Task: estimate the r2SCAN on r2SCAN+rVV10 geometries result for a Mo atom (in Cl2HMoO2; bonded to 2 O, H and 2 Cl) of reacted MoO2Cl2 (turned into Cl2HMoO2 (with H from the slab, on Si)) on hydrogen-passivated Si(110) surface with one H per outermost Si atom (surface coverage 0.80 nm⁻²) (remark: other products may be lower; less sure, as electrons probably drifted into a level that the hole pulls down).
Answer: Bader charge of Mo (with the core hole, counting its charge) 1.89 e and adsorbate's gain of Bader electrons with the core hole (which overstates the charge transfer) 0.72

Task: estimate the r2SCAN on r2SCAN+rVV10 geometries result for a surface Mo atom (bonded to 10 Mo, and to 2 C of the adsorbate; 0.1 Å above the adsorbate-free surface's top heavy atom) beside reacted hexafluorobutadiene (split into C4F4 (on Mo) and 2 × F (on Mo)) on clean Mo(110) (surface coverage 0.89 nm⁻²) (remark: other products may be lower).
Answer: Bader charge of Mo (ground state) 0.30 e and Bader charge of Mo (with the core hole, counting its charge) -0.17 e

Q: What does DFT (r2SCAN) give for Mo on Ti's site in TiSi2 in Fddd?
A: The Bader charge of Mo is 0.22 e, the magnetic moment of Mo is 0.0 μB, the relaxation volume is -2.8 Å³, the shortest Mo-Si distance is 2.55 Å and the shortest Mo-Ti distance is 3.20 Å.

Task: estimate the DFT (r2SCAN) result for an excess Mo atom in non-crystalline Ga₂O₃ (q = +4, mean over supercells) (remark: a learned potential made the glass; a saddle is unconfirmed).
Answer: Bader charge of Mo (at the transition state of migration) 2.23 e, net spin moment (at the transition state of migration) 2 μB, distance from Mo to its nearest atom (at the transition state of migration) 1.85 Å and strain energy of the glass (at the transition state of migration) 10.93 eV

Task: estimate the DFT (r2SCAN) result for molybdenum on a ruthenium site at a coherent twin boundary (CTB) on (111) in cubic Ru in Fm-3m, #225.
Answer: Bader charge of Mo (on the site nearest the fault plane) 0.86 e, distance from Mo to its nearest atom (on the site nearest the fault plane) 2.654 Å, Bader charge of Mo (far from the fault) 0.84 e, distance from Mo to its nearest atom (far from the fault) 2.687 Å and relaxation volume (far from the fault) 2.0 Å³

Task: estimate the r2SCAN on r2SCAN+rVV10 geometries result for a Mo atom (bonded to 5 Cl, and to 2 W of the surface) of intact adsorbed MoCl5 on clean W(110) (surface coverage 0.88 nm⁻²) (remark: may be in another magnetic state; at best metastable, as a reacted form is lower).
Answer: Bader charge of Mo (ground state) 1.13 e, Bader charge of Mo (with the core hole, counting its charge) 0.73 e and adsorbate's gain of Bader electrons with the core hole (which overstates the charge transfer) 1.21

Task: estimate the r2SCAN on r2SCAN+rVV10 geometries result for a Mo atom (in ClMoO2; bonded to 2 O and Cl, and to Cu of the surface) of reacted MoO2Cl2 (split into ClMoO2 (on Cu) and Cl (on Cu)) on clean Cu(100) (surface coverage 0.99 nm⁻²) (remark: other products may be lower).
Answer: Bader charge of Mo (ground state) 1.82 e, Bader charge of Mo (with the core hole, counting its charge) 1.38 e and adsorbate's gain of Bader electrons with the core hole (which overstates the charge transfer) 1.21

Task: estimate the DFT (r2SCAN) result for a Mo_Nb center in trigonal Nb₂N in P-31m, #162.
Answer: Bader charge of Mo 0.35 e, magnetic moment of Mo 0.0 μB, relaxation volume -2.0 Å³ and shortest Mo-N distance 2.11 Å